First-principles data

| compound | symmetry | theory | remark | result |
|---|---|---|---|---|
| ordered Sc0.5In0.5N | C2/m | PBEsol | - | shear modulus (VRH average) 115.0 GPa; Young's modulus (Voigt–Reuss–Hill average) 288.3 GPa |
| ordered Hg0.5Zn0.5Se0.5S0.5 | R3m | PBE | doubtful | shear modulus (VRH average) 16.81 GPa; Young's modulus (Voigt–Reuss–Hill average) 45.42 GPa; second-order elastic constant C11 70.63 GPa; second-order elastic constant C12 39.37 GPa; second-order elastic constant C13 35.28 GPa; second-order elastic constant C33 100.1 GPa |
| ordered Ta0.5Nb0.5N | Imm2 | PET-MAD-S 1.6 (machine-learned potential) | - | shear modulus (VRH average) 215.4 GPa; Young's modulus (Voigt–Reuss–Hill average) 512.1 GPa; Poisson's ratio (Hill) 0.189; isotropic aggregate VP 6.960 km/s; isotropic aggregate VS 4.312 km/s; elastic-constant Debye temperature TD 640.0 K |
| Cs2Pd3S4 | Fmmm | PBEsol | - | shear modulus (VRH average) 9.79 GPa; Young's modulus (Voigt–Reuss–Hill average) 25.75 GPa; highest zone-center phonon frequency of the computed cell 359.2 1/cm; Poisson's ratio (Hill) 0.316; isotropic aggregate VP 2.675 km/s; isotropic aggregate VS 1.389 km/s |
| YScInN3 | I4mm | SevenNet-0 (machine-learned potential) | - | shear modulus (VRH average) 87.92 GPa; Young's modulus (Voigt–Reuss–Hill average) 223.6 GPa; second-order elastic constant C11 285.0 GPa; second-order elastic constant C12 91.76 GPa; second-order elastic constant C13 111.4 GPa; second-order elastic constant C33 270.7 GPa |
| ordered Ba0.25Sr0.75SnO2 | P1 | SevenNet-l3i5+D3(BJ) (machine-learned potential) | - | shear modulus (VRH average) 23.80 GPa; Young's modulus (Voigt–Reuss–Hill average) 61.05 GPa; highest zone-center phonon frequency of the computed cell 457.0 1/cm; Poisson's ratio (Hill) 0.283; isotropic aggregate VP 3.674 km/s; isotropic aggregate VS 2.022 km/s |
| SnGe4Si | Imm2 | PBEsol | doubtful | shear modulus (VRH average) 40.73 GPa; Young's modulus (Voigt–Reuss–Hill average) 101.0 GPa; Poisson's ratio (Hill) 0.240; calculated Vickers hardness (empirical relation) 6.151 GPa; isotropic aggregate VP 4.883 km/s; isotropic aggregate VS 2.856 km/s |
| PtNiGeSi | Pmn21 | PET-OMat-S (machine-learned potential) | - | shear modulus (VRH average) 51.47 GPa; Young's modulus (Voigt–Reuss–Hill average) 138.2 GPa |
| Ru2Fe2PdNi3 | P4mm | MACE-MPA-0 (machine-learned potential) | - | shear modulus (VRH average) 91.88 GPa; Young's modulus (Voigt–Reuss–Hill average) 240.3 GPa; second-order elastic constant C11 323.4 GPa; second-order elastic constant C12 113.2 GPa; second-order elastic constant C13 175.5 GPa; second-order elastic constant C33 304.9 GPa |
| Sc2Ge2Se5 | P-3m1 | rVV10 | - | shear modulus (VRH average) 22.67 GPa; Young's modulus (Voigt–Reuss–Hill average) 57.73 GPa; second-order elastic constant C11 94.02 GPa; second-order elastic constant C12 27.26 GPa; second-order elastic constant C13 22.01 GPa; second-order elastic constant C33 60.63 GPa |
| ordered Ga0.25Al0.75As0.75Sb0.25 | Cm | PET-OMAD-S (machine-learned potential) | - | shear modulus (VRH average) 34.14 GPa; Young's modulus (Voigt–Reuss–Hill average) 86.48 GPa |
| FePtNi6 | Fm-3m | EAM (force field) | - | shear modulus (VRH average) 73.18 GPa; Young's modulus (Voigt–Reuss–Hill average) 195.1 GPa; highest zone-center phonon frequency of the computed cell 312.8 1/cm; excess enthalpy over a mechanical mixture of Pm-3m PtNi3 and Pm-3m FeNi3 -14.17 meV per atom; Poisson's ratio (Hill) 0.333; isotropic aggregate VP 5.084 km/s |
| YInH6O6 | P-6 | SevenNet-l3i5+D3(BJ) (machine-learned potential) | - | shear modulus (VRH average) 8.19 GPa; Young's modulus (Voigt–Reuss–Hill average) 23.50 GPa; highest zone-center phonon frequency of the computed cell 3700 1/cm; Poisson's ratio (Hill) 0.434 |
| MgZnF4 | Cmmm | SevenNet-0 (machine-learned potential) | - | shear modulus (VRH average) 39.05 GPa; Young's modulus (Voigt–Reuss–Hill average) 102.8 GPa |
| CoCu | P-6m2 | MACE-MPA-0 (machine-learned potential) | - | shear modulus (VRH average) 59.22 GPa; Young's modulus (Voigt–Reuss–Hill average) 158.4 GPa; second-order elastic constant C11 278.5 GPa; second-order elastic constant C12 175.1 GPa; second-order elastic constant C13 74.32 GPa; second-order elastic constant C33 273.1 GPa |
| Nb3Mo3Al2 | Pmm2 | PBEsol | - | shear modulus (VRH average) 94.06 GPa; Young's modulus (Voigt–Reuss–Hill average) 244.7 GPa; Poisson's ratio (Hill) 0.300 |
| cubic spinel zinc indate | - | PBEsol | - | shear modulus (VRH average) 59.96 GPa; Young's modulus (Voigt–Reuss–Hill average) 158.7 GPa; second-order elastic constant C11 212.5 GPa; second-order elastic constant C12 118.8 GPa; second-order elastic constant C44 70.71 GPa; Poisson's ratio (Hill) 0.324 |
| ordered LiMg0.75Hg0.25 | Im-3m | MACE-MPA-0 (machine-learned potential) | - | shear modulus (VRH average) 14.71 GPa; Young's modulus (Voigt–Reuss–Hill average) 36.65 GPa; highest zone-center phonon frequency of the computed cell 343.6 1/cm; excess enthalpy over a mechanical mixture of Pm-3m LiHg and Pm-3m LiMg -8.779 meV per atom; Poisson's ratio (Hill) 0.246 |
| Li3LaAg4 | Im-3m | PET-OMAD-S (machine-learned potential) | - | shear modulus (VRH average) 8.76 GPa; Young's modulus (Voigt–Reuss–Hill average) 24.38 GPa; highest zone-center phonon frequency of the computed cell 312.8 1/cm |
| Li3Ag5 | P3m1 | MACE-MPA-0 (machine-learned potential) | - | shear modulus (VRH average) 15.48 GPa; Young's modulus (Voigt–Reuss–Hill average) 41.70 GPa; second-order elastic constant C11 77.57 GPa; second-order elastic constant C12 47.71 GPa; second-order elastic constant C13 21.15 GPa; second-order elastic constant C33 77.28 GPa |
| NiCuAl3 | P3m1 | EAM (force field) | - | shear modulus (VRH average) 10.75 GPa; Young's modulus (Voigt–Reuss–Hill average) 30.97 GPa; second-order elastic constant C11 104.9 GPa; second-order elastic constant C12 98.55 GPa; second-order elastic constant C13 64.29 GPa; second-order elastic constant C33 125.6 GPa |
| Co4AlSiO8 | F-43m | MACE-MPA-0 (machine-learned potential) | - | shear modulus (VRH average) 54.25 GPa; Young's modulus (Voigt–Reuss–Hill average) 147.3 GPa; highest zone-center phonon frequency of the computed cell 752.8 1/cm; excess enthalpy over a mechanical mixture of Fd-3m Co2AlO4 and Fd-3m Co2SiO4 11.60 meV per atom; Poisson's ratio (Hill) 0.358; isotropic aggregate VP 7.045 km/s |
| Sn4GeC3 | P-43m | PBE | - | shear modulus (VRH average) 55.43 GPa; Young's modulus (Voigt–Reuss–Hill average) 138.3 GPa; highest zone-center phonon frequency of the computed cell 500.7 1/cm; excess enthalpy over a mechanical mixture of F-43m SnGe and F-43m SnC 222.5 meV per atom |
| BiSbSeTe2 | Cm | PET-OMat-S (machine-learned potential) | - | shear modulus (VRH average) 6.06 GPa; Young's modulus (Voigt–Reuss–Hill average) 14.67 GPa |
| CoNi4Al5 | P4/m | EAM (force field) | - | shear modulus (VRH average) 78.73 GPa; Young's modulus (Voigt–Reuss–Hill average) 203.9 GPa; second-order elastic constant C11 279.0 GPa; second-order elastic constant C12 89.94 GPa; second-order elastic constant C13 137.8 GPa; second-order elastic constant C33 207.6 GPa |
| W2MoGe3Si3 | Cm | PET-MAD-S 1.6 (machine-learned potential) | - | shear modulus (VRH average) 151.9 GPa; Young's modulus (Voigt–Reuss–Hill average) 358.1 GPa; Poisson's ratio (Hill) 0.179; isotropic aggregate VP 6.239 km/s; isotropic aggregate VS 3.901 km/s; elastic-constant Debye temperature TD 528.9 K |
| ordered Hf0.5Zr0.25Ti0.25CuSi2 | I4mm | PET-MAD-S 1.6 (machine-learned potential) | - | shear modulus (VRH average) 87.85 GPa; Young's modulus (Voigt–Reuss–Hill average) 214.4 GPa; highest zone-center phonon frequency of the computed cell 395.8 1/cm; excess enthalpy over a mechanical mixture of P4mm HfZrCu2Si4 and P4mm HfTiCu2Si4 10.67 meV per atom |
| ordered Sn0.5Ge0.5Se0.25Te0.75 | Cm | PET-OMat-S (machine-learned potential) | - | shear modulus (VRH average) 16.14 GPa; Young's modulus (Voigt–Reuss–Hill average) 40.70 GPa; Poisson's ratio (Hill) 0.261; isotropic aggregate VP 2.911 km/s; isotropic aggregate VS 1.655 km/s; elastic-constant Debye temperature TD 176.8 K |
| BaPbSSe | R3m | SevenNet-0 (machine-learned potential) | - | shear modulus (VRH average) 14.50 GPa; Young's modulus (Voigt–Reuss–Hill average) 38.85 GPa; second-order elastic constant C11 55.48 GPa; second-order elastic constant C12 34.11 GPa; second-order elastic constant C13 31.63 GPa; second-order elastic constant C33 57.32 GPa |
| Mg6As2BiSb | Fmm2 | PET-MAD-S 1.6 (machine-learned potential) | - | shear modulus (VRH average) 25.93 GPa; Young's modulus (Voigt–Reuss–Hill average) 64.24 GPa; highest zone-center phonon frequency of the computed cell 322.9 1/cm; excess enthalpy over a mechanical mixture of Pm Mg3AsSb and Pm Mg3AsBi 0.222 meV per atom |
| InGaAlAs3 | Imm2 | PBE | - | shear modulus (VRH average) 34.05 GPa; Young's modulus (Voigt–Reuss–Hill average) 85.75 GPa |
| Rh2CoNiTi3Al | Amm2 | PET-OMat-S (machine-learned potential) | - | shear modulus (VRH average) 34.72 GPa; Young's modulus (Voigt–Reuss–Hill average) 97.27 GPa; highest zone-center phonon frequency of the computed cell 364.4 1/cm; excess enthalpy over a mechanical mixture of P4/mmm Rh2CoNiAl4 and P4/mmm Rh2CoNiTi4 -13.77 meV per atom; Poisson's ratio (Hill) 0.401; isotropic aggregate VP 5.346 km/s |